Formula; Space group; Case; Theory; Remark; Result
Rb2La2SSe3; P3m1; -; r2SCAN; -; electron effective mass m* 0.71 m_e
Zn6SeSTe4; I222; -1.6% (010) biaxial strain; Stillinger-Weber (force field); doubtful: it relaxed to a cell whose proportions differ from the given one's by over 8%; lowest zone-centre optic mode frequency (negative when imaginary) 47.93 cm^-1